{"compound": "Pt2NiSn", "space_group": "P4/mmm", "method": "HSE06 hybrid DFT", "ΔHf [eV atom⁻¹]": -0.5}
{"compound": "Cs2Ag2NiPdSe4", "space_group": "Pmm2", "method": "HSE06 hybrid DFT", "ΔHf [eV atom⁻¹]": -0.5}
{"compound": "RuSr3S6", "space_group": "R-3c", "method": "DFT (PBEsol)", "ΔHf [eV atom⁻¹]": -1.2}
{"compound": "Mg2Ga2S2Se3", "space_group": "P-3m1", "method": "r2SCAN+D3(BJ)", "ΔHf [eV atom⁻¹]": -1.2}